Crystal  Symmetry  Case  Theory  a-axis lattice thermal conductivity of a single 100 nm grain [W/m·K]  Grain-interior phonon thermal conductivity parallel to b at 100 nm grain size [W/m·K]  Intragranular κ_lat along the c axis (grain size 100 nm) [W/m·K]
As2Ba2CuO8  No. 12  at T = 600 K  r2SCAN  1.0  1.4  1.0
GeIO6Rb  No. 149  at T = 600 K  r2SCAN  3.5  3.5  0.63
AsP5  No. 8  at T = 600 K  r²SCAN+rVV10  1.0  16  1.8
Cd2ZnSe2S  Cmc21  at 300 K  r²SCAN+rVV10  1.9  2.2  2.3
SrEr2S4  Pnma  at 600 K  r2SCAN  0.72  1.6  0.92
LaOSbZn  No. 129  at T = 600 K  r2SCAN  2.0  2.0  0.54
PtSnS4  C2/m  at 300 K  r²SCAN+rVV10  1.5  20  16
Fe2Ge3O8  C2/m  at 300 K  r²SCAN+U  5.8  8.4  9.4
YMnInSe3  P21/m  at 300 K  r²SCAN+rVV10  0.33  0.89  0.39
AgCoF5  No. 15  at T = 300 K  r²SCAN+U  2.2  2.1  2.1
Ca5MgS6  No. 12  at T = 600 K  r2SCAN  3.1  3.0  3.1
Al2As3Ga  No. 9  at T = 300 K  r2SCAN  12  11  12